{"formula": "MgLaSb2", "sg": "P4/nmm", "case": "neutral La interstitial, 64-atom cell", "xc": "r2SCAN", "displacement d_max of the most displaced host atom [angstrom]": 0.531}
{"formula": "HfSn3O8", "sg": "Immm, no. 71", "case": "neutral H in an interstitial position, supercell size: 24 atoms", "xc": "r2SCAN", "displacement d_max of the most displaced host atom [angstrom]": 0.346}
{"formula": "Ta2WMo2", "sg": "Fmm2, no. 42", "case": "neutral Ta-on-W antisite defect, supercell size: 35 atoms", "xc": "r2SCAN", "displacement d_max of the most displaced host atom [angstrom]": 0.029}
{"formula": "BaAuSbTe3", "sg": "P2_1/m, no. 11", "case": "neutral Ba self-interstitial, supercell size: 24 atoms", "xc": "r2SCAN", "displacement d_max of the most displaced host atom [angstrom]": 1.190}
{"formula": "Cr", "sg": "Im-3m, no. 229", "case": "neutral O in an interstitial position, supercell size: 32 atoms", "xc": "r2SCAN", "displacement d_max of the most displaced host atom [angstrom]": 0.221}
{"formula": "Ca3Sc3ZnS8", "sg": "R-3m, no. 166", "case": "neutral S self-interstitial, supercell size: 60 atoms", "xc": "r2SCAN", "displacement d_max of the most displaced host atom [angstrom]": 0.403}
{"formula": "SrCuNiF6", "sg": "C2, no. 5", "case": "neutral F self-interstitial, supercell size: 27 atoms", "xc": "r2SCAN", "remark": "doubtful: the result may have an error that comes from the set-up or the analysis", "displacement d_max of the most displaced host atom [angstrom]": 1.751}
{"formula": "La2Ir4CuGa3", "sg": "P-4m2, no. 115", "case": "neutral Cu self-interstitial, supercell size: 30 atoms", "xc": "r2SCAN", "displacement d_max of the most displaced host atom [angstrom]": 0.460}
{"formula": "Mg2La2Sb2N", "sg": "I4/mmm, no. 139", "case": "neutral La self-interstitial, supercell size: 35 atoms", "xc": "r2SCAN", "displacement d_max of the most displaced host atom [angstrom]": 3.560}
{"formula": "CsHSe", "sg": "R3m, no. 160", "case": "neutral H self-interstitial, supercell size: 36 atoms", "xc": "HSE06", "displacement d_max of the most displaced host atom [angstrom]": 1.536}
{"formula": "Ta5NbMo6", "sg": "Immm, no. 71", "case": "neutral B in an interstitial position, supercell size: 24 atoms", "xc": "r2SCAN", "displacement d_max of the most displaced host atom [angstrom]": 0.443}
{"formula": "La2Pd4GeAs3", "sg": "P-4m2, no. 115", "case": "neutral As self-interstitial, supercell size: 30 atoms", "xc": "r2SCAN", "displacement d_max of the most displaced host atom [angstrom]": 0.500}
{"formula": "YWN3", "sg": "Pmc2_1, no. 26", "case": "neutral N self-interstitial, supercell size: 30 atoms", "xc": "r2SCAN", "displacement d_max of the most displaced host atom [angstrom]": 0.571}
{"formula": "MnHfAs2O8", "sg": "I-4m2, no. 119", "case": "neutral vacant O site (3-fold site), supercell size: 36 atoms", "xc": "r2SCAN", "remark": "not the ground state", "displacement d_max of the most displaced host atom [angstrom]": 0.392}
{"formula": "Mg2Y3", "sg": "P4/mmm, no. 123", "case": "neutral Y self-interstitial, supercell size: 40 atoms", "xc": "r2SCAN", "displacement d_max of the most displaced host atom [angstrom]": 0.464}
{"formula": "CaPd2Ag4", "sg": "I4/mmm, no. 139", "case": "neutral Ag self-interstitial, supercell size: 28 atoms", "xc": "r2SCAN", "displacement d_max of the most displaced host atom [angstrom]": 1.109}